DFT results

According to HSE06-D3(BJ)//r2SCAN+rVV10, a neutral N atom on Si's site in chlorine-covered silicon (110) surface (periodic surface cell, 1.25 nm²) (remark: r2SCAN+rVV10 missed its lab check; includes a rearrangement of the surface; includes the strain of a crowded layer; its electronic state is in doubt; other bonds change too; the dopant has lost some of that site's bonds) has an E$_{seg}$(6→surface), negative = favourable of -0.92 eV.
At the ωB97M-V//r2SCAN+rVV10 level, a neutral N atom on As's site in clean AlAs(110) surface (periodic surface cell, 1.36 nm²) (remark: r2SCAN+rVV10 missed its lab check) shows an E$_{seg}$(6→surface), negative = favourable of -0.47 eV, a segregation energy from the 6th to the 2nd atomic layer, negative if favorable of -0.37 eV, an E(layer 3) − E(layer 6) of 0.11 eV and a segregation energy to the 4th atomic layer from the 6th (negative = energetically favored) of -0.04 eV.
According to r2SCAN+rVV10, a neutral Sb atom on N's site in clean GaN(10-10) (1.32 nm² cell) (remark: this method missed its lab check) has an E$_{seg}$(6→surface), negative = favourable of -5.51 eV and a segregation energy to the 4th atomic layer from the 6th (negative = energetically favored) of -0.22 eV.
At the rev-vdW-DF2//r2SCAN+rVV10 level, a neutral Sc atom on In's site in clean InN(10-10) (1.61 nm² cell) (remark: r2SCAN+rVV10 missed its lab check) shows an E$_{seg}$(6→surface), negative = favourable of 0.08 eV, a segregation energy from the 6th to the 2nd atomic layer, negative if favorable of -0.15 eV, an E(layer 3) − E(layer 6) of 0.05 eV and a segregation energy to the 4th atomic layer from the 6th (negative = energetically favored) of 0.02 eV.
At the r2SCAN+rVV10 level, a neutral P atom on Sb's site in clean GaSb(110) surface (periodic surface cell, 1.58 nm²) (remark: this method missed its lab check) shows an E$_{seg}$(6→surface), negative = favourable of 0.15 eV, a segregation energy from the 6th to the 2nd atomic layer, negative if favorable of -0.09 eV, an E(layer 3) − E(layer 6) of 0.05 eV and a segregation energy to the 4th atomic layer from the 6th (negative = energetically favored) of -0.01 eV.
According to ωB97M-V//r2SCAN+rVV10, a neutral Ga atom on Al's site in clean AlSb(110) surface (periodic surface cell, 1.61 nm²) (remark: r2SCAN+rVV10 missed its lab check) has an E$_{seg}$(6→surface), negative = favourable of -0.19 eV, a segregation energy from the 6th to the 2nd atomic layer, negative if favorable of 0.03 eV, an E(layer 3) − E(layer 6) of -0.01 eV and a segregation energy to the 4th atomic layer from the 6th (negative = energetically favored) of 0.00 eV.